First-principles data

## Ca3Co8B6 (space group Fmmm)
r2SCAN results
C44: 120 GPa
C55: 124 GPa
C66: 102 GPa

## thomsenolite (NaCaAlF6·H2O)
r2SCAN results
C46: -4.4 GPa